- alpha-Al<sub>2</sub>O<sub>3</sub>, Hf<sub>Al</sub>-V<sub>O</sub> pair, charge -2, spin 1/2, about C1 symmetry, nucleus: O with 4 Al at 1.88 to 1.93 Å, 3.38 Å from the atom with the most spin: PBEsol on HSE06 geometries a<sub>iso</sub>(¹⁷O) -32.0 MHz, anisotropic ¹⁷O hyperfine coupling constant b (A∥ = a + 2b) -2.96 MHz, ∫(ρ↑ − ρ↓) dV over the atom's Voronoi cell 0.029 electrons
- monoclinic HfO<sub>2</sub> (P2<sub>1</sub>/c, monoclinic), Y<sub>Hf</sub>-H<sub>i</sub> pair, charge +1, spin 1/2, about C1 symmetry, nucleus: O with 2 Hf at 2.14 to 2.17 Å and 1 Y at 2.39 Å, with the most spin: r2SCAN on HSE06 geometries (remark: in a test radical the isotropic part was over 25% off the all-electron value) a<sub>iso</sub>(¹⁷O) -77.5 MHz, anisotropic ¹⁷O hyperfine coupling constant b (A∥ = a + 2b) -99.0 MHz
- cubic C (Fd-3m, cubic), Al<sub>C</sub>-O<sub>C</sub> pair, charge -2, spin 1/2, about C1 symmetry, nucleus: O with 1 C at 1.29 Å and 1 Al at 1.64 Å, part of the defect, 1.88 Å from the atom with the most spin: HSE06 hybrid DFT a<sub>iso</sub>(¹⁷O) -220 MHz, anisotropic ¹⁷O hyperfine coupling constant b (A∥ = a + 2b) -15.4 MHz, electric quadrupole interaction constant eQV_zz/h of O-17 -9.92 MHz, electric field gradient asymmetry parameter 0.41, ∫(ρ↑ − ρ↓) dV over the atom's Voronoi cell 0.115 electrons, N<sub>s</sub>↑ − N<sub>s</sub>↓ in the atom's PAW sphere 0.024 electrons
- rock-salt MgO, Au<sub>Mg</sub>, charge 0, spin 1/2, about D4h symmetry, nucleus: O with 5 Mg at 2.04 to 2.15 Å and 1 Au at 2.19 Å, 2.19 Å from the atom with the most spin, mean of 4 alike: DD-PBE0 on HSE06 geometries a<sub>iso</sub>(¹⁷O) -60.2 MHz, anisotropic ¹⁷O hyperfine coupling constant b (A∥ = a + 2b) -19.8 MHz, electric quadrupole interaction constant eQV_zz/h of O-17 -3.73 MHz, ∫(ρ↑ − ρ↓) dV over the atom's Voronoi cell 0.112 electrons